First-principles data

1. In-site W with added H close to the a-Al2O3/a-In3GaZn2O8 interface, 2.5 Å into the a-In3GaZn2O8 from interface 1: TASK (remark: one site in one model; one charge is only metastable; includes a wider rearrangement of the stack; its depth differs with its charge; the same calculation in HSE06 missed its lab check) E_t − E_v (+4/+3), a-In3GaZn2O8 3.31 eV
2. N on O's site near the interface of amorphous HfO2 on amorphous In3GaZn2O8, 6.4 Å into the amorphous In3GaZn2O8 from interface 1: HSE06 (remark: one site in one model; includes a wider rearrangement of the stack; this method missed its lab check) E_t − E_v (+3/+2), a-In3GaZn2O8 1.15 eV